Crystal	Symmetry	Case	Method	Remark	Result
reaction ZrBr* + H* → Zr* + HBr* on Al-terminated D023-ZrAl3(110)	-	-	harmonic transition-state theory on r2SCAN+rVV10//rev-vdW-DF2	the same calculation in rev-vdW-DF2 missed its lab check on barriers; a lower minimum lies just before the saddle	log10 of the forward rate constant in s⁻¹ at 200 °C, per site at unit coverages -16.0; log10 of the forward rate constant in s⁻¹ at 300 °C, per site at unit coverages -10.9; log10 of the forward rate constant in s⁻¹ at 400 °C, per site at unit coverages -7.2
reaction SiH3CH3* → SiH2CH3* + H* on Si-terminated MnP-type RhSi(011) (axes b < a < c) precovered with 8.8 CH3 per nm²	-	periodic surface cell of 1.58 square nanometres	RPBE//rev-vdW-DF2	the layer has a lower arrangement that the search missed; the barrier may be too high, as the path starts above the reactants' lowest state; counts from the reactant's rearranged layer; the top may be too high, as its layer is in a higher form than the reactant's; the search may have missed a lower arrangement of the layer; it binds differently on the clean surface	difference in gas-referenced transition-state energy between the covered and clean surfaces (covered − clean) 2.12 eV
hexagonal boron nitride (BN)	P6<sub>3</sub>mc	(10-10) face, B atom 0.17 Å beneath the top atom of a 19.8 Å wurtzite slab, relaxed with 1×1 periodicity, cleaved between layers separated by 1.47 Å, B and N exposed on each face	DFT-r2SCAN	-	outward displacement from the ideal bulk position -0.22 Å; lateral atomic relaxation from the bulk-truncated position 0.12 Å; partial charge from Bader analysis 2.22 e; minimum B-N distance 1.387 Å
gas-phase dissociative electron attachment e⁻ + IrCp(NH3) → IrCp⁻ + NH3	-	-	CCSD(T)//ωB97X-D3(BJ)	not checked against measurements	E<sub>th</sub> (thermochemical, 0 K) 0.38 eV
Nb2N	P-31m	Mn migration by the interstitial mechanism	RPBE on r2SCAN geometries	not checked against measurements	E<sub>m</sub> in the (001) plane 0.79 eV; upper bound on the migration barrier for three-dimensional diffusion 1.22 eV; transition-state solution energy of Mn, highest saddle, vs. elemental bulk Mn 5.24 eV; relative energy of the true interstitial configuration, referenced to the most stable configuration with the atom on a host site 0.11 eV; direct interstitial hopping barrier (no intermediate substitutional configuration) 0.68 eV
baddeleyite (zirconia)	-	Ti-for-Zr substitution, spin-polarized, total moment 2 μB at charge state +2 and 1 μB at charge state +1	DD-r2SCAN	the same atoms are lower as another defect; the host also self-traps holes; such values missed their lab check	vertical optical ionization energy, hole to the valence band, initial charge state +2 2.00 eV
Si dangling bond (backed by two Si and one O) with As in place of the Si near the interface of HfO2/SiO2 on Si(001)	-	d = 0.5 Å into Si, interface 4: lower Si(001)/SiO<sub>2</sub>	DFT-HSE06	one site in one model	M<sub>tot</sub> (spin) for charge state 0 0.00 μB; shortest bond length of the As atom, to O, charge state 0 1.791 Å; Q(As) from IAO analysis, charge state 0 0.39 e
OSG network (SiCOH) of composition Si<sub>30</sub>C<sub>10</sub>O<sub>55</sub>H<sub>30</sub> with a third as many CH3 groups as silicon atoms	-	reaction Si-CH3 + H2S → Si-SH + CH4 of one molecule with one Si-CH3 bond, transition structure for one typical scissile bond (originally 1.83 Å), attack at Si bearing 3 O and 1 C, leaving-group C attached to 3 H and 1 Si at 110°, 111° and 112° to the intact bond	r2SCAN+rVV10	the glass is a bond-switching model	partial charge of the attacked silicon from Bader analysis 3.12 e; net Bader charge on the departing C -0.56 e; QTAIM charge of the molecule's S atom -0.46 e; q<sub>Bader</sub>(transferred H) 0.14 e
gaseous Nb(NMe2)5	-	name: pentakis(dimethylamido)niobium	binary-encounter-Bethe (BEB) theory on G0W0 levels//ωB97X-D3(BJ)	not checked against measurements	total electron impact ionisation cross-section at 8 eV 0.339 Å²; total electron impact ionisation cross-section at 10 eV 2.14 Å²; total electron impact ionisation cross-section at 12 eV 4.42 Å²; total electron impact ionisation cross-section at 15 eV 9.67 Å²; total electron impact ionisation cross-section at 20 eV 21.0 Å²; total electron impact ionisation cross-section at 30 eV 36.9 Å²
bare wurtzite ZnO(10-10)	-	ordered monolayer of the alcohol C4H10O (R-OH → RO* + H*, R = butyl, H* on a surface anion), grafting density 2.98 molecules/nm², 1 per simulation cell	rev-vdW-DF2	-	n(gauche) for the tail bonds 0 per cell; mean molecule–substrate bond count 1 per molecule; adsorbate–substrate bond distance r(O–Zn) 1.94 Å
Al-on-Hf substitutional defect near the amorphous HfO<sub>2</sub>/amorphous SiO<sub>2</sub> heterointerface	-	interface 2, depth 0.2 Å into a-HfO<sub>2</sub>, 7 oxygen neighbors	DFT-HSE06	one site in one model; the glass itself may hold the carrier; not converged with the cell's size; this method missed its lab check	optical (vertical) transition level ε<sub>opt</sub>(0→-1) with respect to the valence band maximum of amorphous HfO<sub>2</sub> 2.95 eV; relaxation energy after the vertical transition from charge 0 to -1 2.14 eV; offset ΔQ of the potential energy minima in the configuration coordinate diagram, 0/-1 7.6 amu^½ Å
SiF<sub>3</sub>-N(SiH<sub>3</sub>)<sub>2</sub> + H<sub>3</sub>O⁺ acid hydrolysis reaction in water (Si–N cleavage, silicon nitride cluster model)	-	1 explicit waters beyond the reactants, c(etchant) = 1 mol/L, associative	ωB97M-V/C-PCM//B3LYP-D4	this method missed its lab check; with so few waters the separated reactants lie too high, so the etchant seems too reactive	Gibbs free energy of the reactant complex relative to the separated reactants at 25 °C 42.9 kJ mol⁻¹; activation free energy from the separated reactants to the first transition state (Si–O bond formation) at 25 °C 101.6 kJ mol⁻¹; ΔG(INT1, adduct) at 25 °C relative to separated reactants 87.5 kJ mol⁻¹; Gibbs free energy change from the isolated reactants to the second transition state (hydrogen transfer) at 25 °C 93.5 kJ mol⁻¹; G(INT2, adduct) − G(separated reactants) at 25 °C 31.1 kJ mol⁻¹; Gibbs free energy of TS3 (Si-N bond cleavage and H transfer) relative to the separated reactants at 25 °C 58.6 kJ mol⁻¹
bond-breaking step CH<sub>3</sub>CH(CH<sub>3</sub>)OH* → CH<sub>3</sub>CH(CH<sub>3</sub>)O* + hydrogen adatom on molybdenum (110) with a preadsorbed N(CH<sub>3</sub>)<sub>2</sub> density of 4.5 nm⁻²	-	periodic surface cell of 1.12 square nanometres	harmonic transition-state theory on r2SCAN+rVV10//rev-vdW-DF2	the same calculation in rev-vdW-DF2 missed its lab check on clean surfaces' barriers; the layer rearranges into a higher form than its reference, and a lower one may exist; may be too fast, as any rise to the separated fragments isn't counted	log₁₀ of the forward rate constant k<sub>f</sub> (s⁻¹) at 200 °C 9.0; log₁₀ of the forward rate constant k<sub>f</sub> (s⁻¹) at 300 °C 9.3; log₁₀ of the forward rate constant k<sub>f</sub> (s⁻¹) at 400 °C 9.5
SiH<sub>3</sub>N(CH<sub>3</sub>)<sub>2</sub>(ads) → SiH<sub>2</sub>N(CH<sub>3</sub>)<sub>2</sub>(ads) + H(ads) on Si-terminated NiSi<sub>2</sub>(111), CH<sub>2</sub>CHCH<sub>2</sub>-precovered at 5.2 nm⁻²	-	periodic surface cell of 1.15 square nanometres	r2SCAN+rVV10//rev-vdW-DF2	the same calculation in rev-vdW-DF2 missed its lab check on clean surfaces' barriers; the layer has a lower arrangement that the search missed; the surface itself rearranges; the search may have missed a lower arrangement of the layer; the barrier may be too low, as DFT didn't follow the whole path	E<sub>TS</sub> relative to the gas-phase reactant 1.56 eV
reaction ScCp3* → Sc(cyclo[CCHCHCHCH])Cp2* + H* on Al/Sc-terminated Al3Sc(111) precovered with 2.5 (Cp) per nm²	-	periodic surface cell of 2.03 square nanometres	harmonic transition-state theory on RPBE//rev-vdW-DF2	the surface itself rearranges; an adsorbed state may be short-lived; only an estimate, as no saddle converged; may be too fast, as any rise to the separated fragments isn't counted; the reactant is unbound in this method, so this means little	log₁₀ of the forward rate constant k<sub>f</sub> (s⁻¹) at 200 °C 2.7; log₁₀ of the forward rate constant k<sub>f</sub> (s⁻¹) at 300 °C 4.6; log₁₀ of the forward rate constant k<sub>f</sub> (s⁻¹) at 400 °C 5.9
reaction Hf(NH2)Cp2* → HfCp2(NH)* + H* on Hf/N-terminated HfN(100)	-	-	harmonic transition-state theory on r2SCAN+rVV10//rev-vdW-DF2	the same calculation in rev-vdW-DF2 missed its lab check on barriers	log₁₀ of the forward rate constant k<sub>f</sub> (s⁻¹) at 200 °C 2.4; log₁₀ of the forward rate constant k<sub>f</sub> (s⁻¹) at 300 °C 4.3; log₁₀ of the forward rate constant k<sub>f</sub> (s⁻¹) at 400 °C 5.6
amorphous In-Ga-Zn oxide (In:Ga:Zn = 1:3:2)	-	Zn atom (bonded to 4 O; 2.75 Å from the defect) at interstitial H (charge -1; as a hydroxyl; nearest metals Ga at 2.4 Å, Ga at 2.7 Å, Ga at 2.7 Å, Zn at 2.7 Å and Zn at 2.7 Å)	HSE06 on r2SCAN geometries	such values missed their lab check; a learned potential made the glass; metals trap two of the electrons, and in HSE06 such forms are almost never as stable as charge +1; includes a lasting rearrangement of the glass	electric quadrupole interaction constant C_Q(⁶⁷Zn) 15.5 MHz
SiH<sub>3</sub>CH<sub>3</sub>* → SiH<sub>2</sub>CH<sub>3</sub>* + H* on Si-terminated C54-TiSi<sub>2</sub>(111) with 10.3 Cl/nm² preadsorbed	-	periodic surface cell of 1.36 square nanometres	r2SCAN+rVV10//rev-vdW-DF2	the same calculation in rev-vdW-DF2 missed its lab check on clean surfaces' barriers; the layer has a lower arrangement that the search missed; the barrier may be too high, as the path starts above the reactants' lowest state; the surface itself rearranges; counts from the reactant's rearranged layer; the top may be too high, as its layer is in a higher form than the reactant's; may include a further rebuilding of the surface; it binds differently on the clean surface; the clean surface's value is doubtful	difference in gas-referenced transition-state energy between the covered and clean surfaces (covered − clean) 1.80 eV
migration of the N atom deeper into Nb at its (110) surface	-	1.6 N atoms per nm², from the lowest-energy adsorption site to the lowest-energy subsurface site at depth ≤ 2.15 Å	r2SCAN+rVV10 + harmonic transition-state theory on rescaled rev-vdW-DF2 geometries and vibrations	the same calculation in rev-vdW-DF2 missed its lab check	log10 of the rate coefficient in 1/s at 200 °C -0.7; log10 of the rate coefficient in 1/s at 300 °C 1.7; log10 of the rate coefficient in 1/s at 400 °C 3.4
α-cristobalite SiO2(101) with 4.9 single silanols per nm²	-	band of the Si-O stretch of OH bonded to Si (mixed with the motion of the slab's own bonds; 5 modes per cell) at the reacting site after the step O-SiMe3* + Al2Me6 → O-Al2Me5* + SiMe4 (earlier: SiMe3(NMe2) binds at O-H and loses NMe2 as HNMe2), 1.6 nm² cell	r2SCAN+rVV10	such values missed their lab check in r2SCAN+rVV10; the product may have lower forms	intensity-weighted average harmonic wavenumber 968 cm⁻¹; harmonic frequency of the deuterated isotopologue (D replacing H) 945 cm⁻¹
otherwise H-terminated Si(110)	-	band of the symmetric Ge-H stretch of GeH3 bonded to Ge (one mode per cell) at the reacting site after the step Ge2H6(g) → Ge2H5* + H* (at two bonded surface atoms (bare Si and bare Si)), slab model with a cell area of 1.3 nm²	DFT-PBEsol	not checked against measurements; the product may have lower forms	I<sub>IR</sub> per cell (E ⊥ surface) 41 km/mol
rutile germanium dioxide	-	Cd-for-Ge substitution, charge -1, spin 1/2, about D2h symmetry, nucleus: Ge with 6 O at 1.79 to 1.93 Å, 3.48 Å from the atom with the most spin, mean of 4 alike	DFT-HSE06	the isotropic part lacks core polarization	⁷³Ge A-tensor principal component with the smallest absolute value 0.58 MHz; ⁷³Ge A-tensor principal component (second largest in magnitude) 0.67 MHz; germanium-73 hyperfine interaction along the principal axis of strongest coupling 0.71 MHz
the aqueous oxidation of the Si-Sn bond of SiH2(OH)-SnH3 (a cluster model of SiGeSn) by H2O2	-	3 further explicit waters, etchant at 1 mol/L, an alternative to the lowest path found, multistep oxidation	ωB97M-V/SMD//B3LYP-D4	this method missed its lab check	maximum Gibbs energy rise from the reactants or any minimum to a later transition state at 25 °C 82.4 kJ mol⁻¹
an Al vacancy near the interface of Al2O3 on Al0.25Ga0.75N(0001)	-	0.8 Å into the Al0.25Ga0.75N from interface 1, the Ga face, (0001), of Al0.25Ga0.75N against Al2O3, at a site bonded to 3 N + 1 O	DFT-HSE06	one site in one model	M<sub>tot</sub> (spin) for charge state -3 0.00 μB; smallest O-N spacing across the vacancy for defect charge -3 3.29 Å